1. Pb6STe2Se3 [C2/m]: LDA (remark: doubtful) hole mass (harmonic mean over directions) 0.113 m_e
2. BeHg4S2Se3 [Imm2, no. 44]: GGA-PBEsol (remark: doubtful: it relaxed to a cell whose proportions differ from the given one's by over 8%) volume 25 Å³ per atom
3. BaCu2Al(010) surface [Pmmn, no. 59], 10.4 Å film: GGA-PBEsol (remark: doubtful) density of states within about 0.2 eV of the Fermi level 0.660 states/eV per atom
4. Heusler TiCo2Al [Fm-3m], Fe substituting for Co, 1 in 16: PBEsol+DMFT largest lasting moment of a d shell in the paramagnet 0.351 μB, largest instantaneous moment of a d shell 1.654 μB
5. Sn2TeS6 [P-31m, no. 162], 2D sheet, 2 layers: HSE06+D3 mean distance to the nearest neighbour 2.571 Å, height between the outermost atoms 9.088 Å, mean spacing of the layers 6.145 Å
6. Ge5Si3C2 [Imm2], (100) surface, 7.2 Å film: mBEEF work function 4.8 eV
7. Ti2WCu(110) surface [P4/mmm, no. 123], 4.5 Å film: GGA-PBEsol density of states within about 0.2 eV of the Fermi level 0.963 states/eV per atom
8. La4SbTe7 [P-4m2, no. 115]: GGA-PBEsol (remark: doubtful) density of states within about 0.4 eV of the Fermi level 0.213 states/eV per atom
9. TiSnSSe3, neutral S vacancy (3-fold site) in a sheet, 36-atom cell, from the pure elements: r²SCAN defect formation energy 0.9 eV
10. AgSbTe2(010) surface [C2/m, no. 12], 4.3 Å film: HSE ionization potential 4.7 eV
11. Sr3Ta4O12 [Im-3, no. 204]: r²SCAN lattice constant a 7.988 Å
12. SrInP, (100)-oriented slab, about 7 Å thick (on the ordered crystal's own axes), with Ba for the outermost Sr: r²SCAN (remark: doubtful) density of states within about 0.2 eV of the Fermi level 0.398 states/eV per atom
13. WTiC2 [Pmm2, no. 25]: BEEF-vdW density of states within about 0.4 eV of the Fermi level 0.765 states/eV per atom
14. Ba2Lu2O5 [C2/m, no. 12]: HSE lattice constant a 12.37 Å, lattice constant b 4.352 Å, lattice constant c 6.457 Å, density 7.191 g/cm³, mean distance to the nearest neighbour 2.235 Å, β of the conventional cell 110.6 °
15. L12 CrPt3 [Pm-3m], Nb substituting for Cr, 1 in 8: HSE12 (remark: doubtful: the run may have ended in a false, metastable or unconverged electronic or spin state) density of states within about 0.4 eV of the Fermi level 0.554 states/eV per atom, spin polarisation near the Fermi level 25.65 %, net spin moment of the cell 24.7 μB, largest spin moment on one atom 3.849 μB
16. Cd3S2Te(010) surface [Fdd2, no. 43], 12.8 Å film: HISS+SOC calculated band gap 2.4 eV
17. ScFeSi [P4/nmm, no. 129], neutral Sc vacancy (V_Sc), 24-atom cell, from the pure elements: PET-OMat-S (machine-learned potential) defect formation energy 3.1 eV
18. Sc4HfN5 [Immm, no. 71]: PET-OMAD-S (machine-learned potential) bulk modulus 204 GPa
19. Sc5SeS5(010) surface [P-1, no. 2], 10.9 Å film: HSE12s density of states within about 0.2 eV of the Fermi level 0.199 states/eV per atom
20. Sr2La4Sn3O2(101) surface [I4/mmm, no. 139], 9.7 Å film: HSE calculated band gap 0.3 eV
21. NiAs-type SnCu [P63/mmc], Fe substituting for Cu, 1 in 16: r²SCAN density of states within about 0.4 eV of the Fermi level 0.329 states/eV per atom, spin polarisation near the Fermi level -9.54 %, net spin moment of the cell 2.387 μB, largest spin moment on one atom 2.549 μB
22. MnFe2Co8Ni(010) surface [Cmm2, no. 35], 15.7 Å film: GGA-PBEsol density of states within about 0.2 eV of the Fermi level 1.385 states/eV per atom, spin polarisation near the Fermi level -28.27 %, largest spin moment on one atom 2.910 μB
23. La2AuIn8 [P4/mmm, no. 123], substitutional Ba impurity at the La site (Ba_La), 1 in 8: GGA-PBEsol substitution energy 0.9 eV
24. Y5Si3 [P63/mcm], Nb substituting for Si, 1 in 12: HSE density of states within about 0.4 eV of the Fermi level 0.470 states/eV per atom
25. Au2Ga5(001) surface [C2/c, no. 15], 9.8 Å film: GGA-PBEsol work function 4.3 eV
26. Ga2SeS [Cm]: r²SCAN+D3(BJ) shear modulus (Hill average) 20.78 GPa, Young's modulus (Hill average) 51.52 GPa, energy of mixing from GaSe and GaS in the R3m structure 4.962 meV/atom, Poisson's ratio (Hill average) 0.240
27. MnCo2Ge [Fm-3m], Mg substituting for Mn, 1 in 8: GGA-PBEsol substitution energy 0.3 eV
28. TaMnFeSn [F-43m, no. 216], neutral Fe on the Sn site (Fe_Sn), 32-atom cell, from the pure elements: MS1 (remark: doubtful: it includes the strain energy of another functional's geometry) defect formation energy 5.1 eV
29. elpasolite Rb2NaCrF6: r²SCAN calculated band gap 3.6 eV
30. ordered As2Sb2Te0.5Se2.5 [P2/m, no. 10]: LDA (remark: doubtful: it includes the strain energy of another functional's geometry) energy of formation -0.1 eV per atom
31. Cd3Hg2ZnSe6 [Pm], In substituting for Hg (site 2 of 2), 1 in 4: r²SCAN lattice constant a 7.466 Å, lattice constant b 4.304 Å, lattice constant c 10.58 Å, mean distance from the doped site to its 4 nearest neighbours 2.651 Å, change in volume per atom 1.303 %
32. Cu3Al [Immm, no. 71]: WC calculated band gap 0.0 eV